TaNi₂ (I4/mmm)
functional: DFT-PBEsol
modulus of rigidity: 85 GPa
E: 228 GPa

Na₄Fe₅Ge₄Si₃O₂₄ (P1)
functional: r2SCAN+U
modulus of rigidity: 53 GPa
E: 134 GPa

ordered HgSe₀.₈S₀.₂ (R3m)
functional: r2SCAN+rVV10
modulus of rigidity: 12 GPa
E: 35 GPa

Ga3IO8 (P-421m)
functional: r2SCAN+rVV10
modulus of rigidity: 92 GPa
E: 240 GPa

AgBiS₂ (silver bismuth sulfide) (P3₁21)
functional: r2SCAN+rVV10
modulus of rigidity: 19 GPa
E: 48 GPa

Li₃AlVS₄ (P2₁/m)
functional: r2SCAN+rVV10
modulus of rigidity: 25 GPa
E: 66 GPa

BCN (Pm)
functional: r2SCAN+rVV10
modulus of rigidity: 106 GPa
E: 259 GPa

Ti10O19 (C2/m)
functional: DFT-PBEsol
modulus of rigidity: 66 GPa
E: 177 GPa

La₅Mo₂O₁₂ (C2)
functional: r2SCAN+U
modulus of rigidity: 51 GPa
E: 135 GPa

FeCo3 (Fm-3m)
functional: DFT-r2SCAN
modulus of rigidity: 103 GPa
E: 264 GPa

Zr₁₂Si₈SeS₃ (P1̄)
functional: DFT-r2SCAN
modulus of rigidity: 82 GPa
E: 204 GPa

HgZr₄N₃ (P6₃/mmc)
functional: DFT-PBEsol
modulus of rigidity: 97 GPa
E: 249 GPa

MgHg₄SeS₄ (P2₁)
functional: r2SCAN+rVV10
modulus of rigidity: 14 GPa
E: 40 GPa

Pd₂₀Sn₁₃ (C2)
functional: DFT-r2SCAN
modulus of rigidity: 39 GPa
E: 107 GPa

2H-Ge₀.₅Si₀.₅
functional: r2SCAN+rVV10
modulus of rigidity: 64 GPa
E: 153 GPa

Si2TeSe3 (P42nm)
functional: r2SCAN+rVV10
modulus of rigidity: 14 GPa
E: 36 GPa